Computed values

r2SCAN meta-GGA gives Au6BaGe2 [P4/mmm, #123] a reflectance (450 nm) of 60 %, a reflectance (550 nm) of 62 %, a reflectance (633 nm) of 60 % and a reflectance (650 nm) of 60 %.
r2SCAN meta-GGA gives Ag2ZnInS4 [I-4] a unscreened plasma energy of free electrons of 2.20 eV, a lowest plasmon of 1.39 eV, a width of clear window above plasmon of 0.00 eV, a sunlight absorbed by an opaque piece of 76 %, a daylight through a 10 nm film of 90 % and a width of hyperbolic range of 0.00 eV.
r2SCAN meta-GGA predicts that Al4AgCa2Si3 [P-4m2, #115] has a field gradient Vzz (Ca) of -0.75 ×10²¹ V/m², a field gradient's asymmetry (Ca) of 0.95, a quadrupole coupling size (Ca) of 0.741 MHz, a highest NQR line (Ca) of 0.143 MHz, a field gradient Vzz (Ag) of -9.74 ×10²¹ V/m² and a field gradient's asymmetry (Ag) of 0.00.
r2SCAN+U predicts that V2CrScO6 [P1, #1] has an electron mass (at 20° from c) of 23 m_e and an electron mass (at 13° from [110]) of 38 m_e.
r2SCAN meta-GGA gives MnNdPO [P4/nmm, #129] an electron mass (in the ab plane) of 2.8 m_e and an electron mass (along c) of 43 m_e.
r2SCAN+U predicts that CrAgP2O7 [P21/c, #14] has an electron mass (at 6° from a) of 2.3 m_e, an electron mass (at 6° from the normal to the ab plane) of 7.7 m_e and an electron mass (along b) of 9.4 m_e.
r2SCAN meta-GGA predicts that HfInF5 [P21/c, #14] has a quadrupole coupling size (Hf) of 1246 MHz and a highest NQR line (Hf) of 264 MHz.
r2SCAN meta-GGA predicts that Mn23C6 [Fm-3m, #225] has a log moment slope with log volume of 1.52 and a hydrostatic bulk modulus of 159 GPa.